First-principles data

Ba1 O1 (space group P42/mnm)
functional: HSE06
calculated Eg^dir: 3.072 eV
expt.: Ba1 O1 (NaCl type, Fm-3m): smallest direct gap 3.98 eV (single crystal, 2 K, direct gap at X point)